PBEsol on HSE06 bands + spin-orbit coupling run on AlBAs2 (P-4m2) finished: mobility of holes parallel to the basal plane at T = 300 K = 874.4 cm²/Vs, μ_p (∥ stress, 300 K) = 874.4 cm²/Vs